Computed values

With r2SCAN + harmonic transition-state theory, we obtain for P hopping between interstitial positions in Pd (space group Fm-3m, cubic) (p(PH3) = p(H2) = 1 bar, assuming a dilute solution and no compound formation) (remark: not checked against measurements; run without spin, though r2SCAN would give the crystal moments; beyond the dilute limit, so only a formal value) a log10 permeability in atoms/(m·s) at 100 °C of 22.9, a log10 permeability in atoms/(m·s) at 400 °C of 23.3 and a log10 permeability in atoms/(m·s) at 800 °C of 23.5.
With rev-vdW-DF2, we obtain for the reaction Ni(acac)* + H* → Ni* + Hacac* on Ni/Si-terminated NiSi(010) (axes b < a < c) (Hacac: acetylacetone (enol), acac: acetylacetonate) (remark: this method missed its lab check; the saddle is only one stage's, and another may be higher; DFT didn't follow the whole path) an activation energy relative to the separately adsorbed reactants of 1.25 eV.